| Formula | Space group | System | Theory | ⟨Γ/ω⟩ (phonon BTE, r2SCAN, 300 K) [%] |
|---|---|---|---|---|
| cubic K2SiF6 | Fm-3m | temperature: 300 | Boltzmann equation in r2SCAN | 19.80 |